Simulation summary

At the SG4 level, TaPbSeS in C2/m (remark: doubtful: it includes the strain energy of another functional's geometry) shows an energy of mixing from TaPbSe2 and TaPbS2 in the P63/mmc structure of 4.717 meV/atom.